Simulation summary

LaBi2O4Se in P4/mmm, no. 123
functional: r2SCAN
11 component of the elastic stiffness tensor in Voigt notation: 143 GPa
12 component of the elastic stiffness tensor in Voigt notation: 74.0 GPa
13 component of the elastic stiffness tensor in Voigt notation: 20.1 GPa
33 component of the elastic stiffness tensor in Voigt notation: 71.2 GPa
44 component of the elastic stiffness tensor in Voigt notation: 11.7 GPa
66 component of the elastic stiffness tensor in Voigt notation: 64.3 GPa

Sr4Bi3 in I-43d, no. 220
functional: r2SCAN+rVV10
Sr 4d partial density of states at the Fermi level per eV per Sr atom: 0.35
Bi 6s partial density of states at the Fermi level per eV per Bi atom: 0.006
Bi 6p partial density of states at the Fermi level per eV per Bi atom: 1.36

Y12Cu6Ga in Im-3, no. 204
functional: r2SCAN
interband ε_2 at 3 eV: 8.5
interband ε_2 at 5 eV: 5.3

BaThBr6 in Pmma, no. 51
functional: r2SCAN+rVV10 shifted to the HSE06 gap
E_onset (direct absorption, α = 1/μm): 4.23 eV
theoretical optical absorption onset relative to E_g: 0.23 eV
E_onset (direct absorption, α = 10/μm): 4.36 eV
optical absorption coefficient for vertical transitions at a wavelength of 589 nm: 0.00 per μm
ideal solar cell efficiency η (thickness L = 0.5 μm, direct absorption): 0.0 %